Simulation summary

According to SCAN+rVV10, Sc2Pd2Sn (R-3m) has a near-Fermi-level density of states (DOS, window half-width ≈ 0.4 eV) of 0.299 states/eV per atom.
At the r²SCAN level, substitutional Ir on the Fe site (Ir_Fe) in CuAl2-type FeSn₂ (1 in 8) (remark: not the ground state) shows a near-Fermi-level density of states (DOS, window half-width ≈ 0.4 eV) of 0.455 states/eV per atom, a spin polarization near the Fermi level of -16.23 %, a total spin magnetic moment of the cell of 15.47 Bohr magnetons and a maximum site-projected spin moment of 2.633 Bohr magnetons.
According to HSE06, substitutional W on the vanadium site (W_V) (9-fold site) in MgO₁₀V₄ (Amm2) (1 in 12) has a near-Fermi-level density of states (DOS, window half-width ≈ 0.4 eV) of 0.000 states/eV per atom, a total spin magnetic moment of the cell of 7 Bohr magnetons and a maximum site-projected spin moment of 0.775 Bohr magnetons.
According to r²SCAN, CuHfIrSc (F4̄3m) has a near-Fermi-level density of states (DOS, window half-width ≈ 0.4 eV) of 0.595 states/eV per atom.
At the GGA-PBEsol level, Sr substituting for Y in CaY2Al9 (R-3m) (1 in 8) shows a near-Fermi-level density of states (DOS, window half-width ≈ 0.4 eV) of 0.456 states/eV per atom.
According to GGA-PBEsol, the neutral vanadium vacancy (Vac_V) in NiV (P4/nmm) (32-atom cell) has a near-Fermi-level density of states (DOS, window half-width ≈ 0.4 eV) of 0.980 states/eV per atom.
At the r2SCAN+D3(BJ) level, a neutral S interstitial in Hf2ZrNbS8 (Pm) (24-atom cell) shows a near-Fermi-level density of states (DOS, window half-width ≈ 0.4 eV) of 0.142 states/eV per atom.
At the HSE06 level, Mo substituting for W in Nb5WC3 (P3m1) (1 in 4) shows a near-Fermi-level density of states (DOS, window half-width ≈ 0.4 eV) of 0.293 states/eV per atom.
According to r²SCAN, the neutral Al vacancy (V_Al) (next to 2 Ag, 4 Al and 6 Ti) in AgAl₄Ti₃ (P2/m) (32-atom cell) has a near-Fermi-level density of states (DOS, window half-width ≈ 0.4 eV) of 0.721 states/eV per atom.
At the r²SCAN level, Ca substituting for Mg in Mg2Sc6O (Fm-3m) (1 in 8) shows a near-Fermi-level density of states (DOS, window half-width ≈ 0.4 eV) of 1.085 states/eV per atom.
According to rMGGAC, In₃La₁₂Mg (P4/mmm) has a near-Fermi-level density of states (DOS, window half-width ≈ 0.4 eV) of 1.223 states/eV per atom.
At the GAM level, a neutral Si vacancy (site 2 of 2) in Y8Si5As (I-4) (28-atom cell) shows a near-Fermi-level density of states (DOS, window half-width ≈ 0.4 eV) of 0.710 states/eV per atom.